DFT results

Within r2SCAN+rVV10, AcBeGe (0001) in P6_3/mmc, hexagonal is found to have a surface energy γ of 1.6 J/m2.

HfSi2 (100) in Fddd, orthorhombic was studied in r²SCAN, where its surface energy γ equals 1.7 J/m2.